Simulation summary

PBEsol on HSE06 geometries predicts that an O vacancy with added N (charge +2; spin moment 1 μB; 0.6 Å into the amorphous InGaZn4O7 from the interface; nearest its centre are N at 0.0 Å, O at 1.3 Å and Ga at 1.9 Å) in a stack of a-Al₂O₃/a-InGaZn₄O₇ stack (remark: atoms' shifts narrowly missed their lab check; one small model of the interface; includes a wider rearrangement of the stack) has an initial-state contribution to the defect-induced O 1s binding-energy shift of an atom 1.3 Å from the defect's center of 2.93 eV, an initial-state contribution to the defect-induced Ga 2p binding-energy shift of an atom 1.9 Å from the defect's center of -0.12 eV, an initial-state contribution to the defect-induced Zn 2p binding-energy shift of an atom 2.0 Å from the defect's center of 0.82 eV, an initial-state contribution to the defect-induced O 1s binding-energy shift of an atom 2.6 Å from the defect's center of 0.04 eV, an initial-state contribution to the defect-induced Al 2p binding-energy shift of an atom 2.7 Å from the defect's center of 0.53 eV and a change in O 1s binding energy on introducing the defect (initial-state model, single-atom value, 3rd highest among 3 kinds of site 3.0 Å from the defect centre) of -0.03 eV.
PBEsol on HSE06 geometries gives interstitial H (charge +1; 1.9 Å into the amorphous HfO2 from the interface; nearest its centre are H at 0.0 Å, O at 1.0 Å and O at 1.9 Å) in a stack of a-HfO₂/a-Al₂O₃ stack (remark: atoms' shifts narrowly missed their lab check; one small model of the interface; includes a wider rearrangement of the stack) a defect-induced O 1s core-level binding energy shift (initial-state approximation, single atom at 2.8 Å from the defect centre, higher-valued of 2 groups there) of -0.04 eV, an initial-state O 1s core-electron binding energy shift (ΔCEBE) induced by the defect on one atom lying 3.0 Å from its centre, the lower in value of 2 classes at that radius of 0.15 eV, a defect-induced O 1s core-level binding energy shift (initial-state approximation, single atom at 3.0 Å from the defect centre, higher-valued of 2 groups there) of 0.35 eV, an initial-state contribution to the defect-induced Hf 4f binding-energy shift of an atom 3.1 Å from the defect's center of 0.17 eV, an initial-state contribution to the defect-induced O 1s binding-energy shift of an atom 3.3 Å from the defect's center of 0.00 eV and an initial-state contribution to the defect-induced Al 2p binding-energy shift of an atom 3.3 Å from the defect's center of -0.08 eV.